Computed values

With transition-state theory on rev-vdW-DF2//r2SCAN+rVV10, we obtain for MoOCl4 adsorbed on a full inhibitor layer of acetic acid (bound by AcOH + OH* → C2H3O2* + H2O; 3.4 per nm²) on a-SiO2 slab with 4.1 surface OH per nm² (1.45 nm² slab cell, gas phase at 10 Pa) (remark: not checked against measurements; one patch of a glass that a learned potential made; the slab has a lower form; with estimated vibrations) a log10 of the equilibrium fractional coverage by the intact molecule, ignoring reactions (400 °C) of -7.3.